First-principles data

clean W(110) surface, reaction Hf(NMe2)4 → C8H23HfN4* + H* (by C-H scission; Hf(NMe2)4 = tetrakis(dimethylamido)hafnium) at a full inhibitor layer of bis(dimethylamino)dimethylsilane (bound by SiMe2(NMe2)2 → SiC4H12N* + C2H6N*; 1.3 per nm²), 1.48 nm² surface unit cell
functional: r²SCAN+rVV10
remark: an unconfirmed saddle; the inhibitors move aside, over an unknown barrier
QTAIM charge of the reacting W atom at the transition state: 0.20 e
QTAIM charge of the reacting C atom at the transition state: 0.28 e
QTAIM charge of the reacting H atom at the transition state: -0.25 e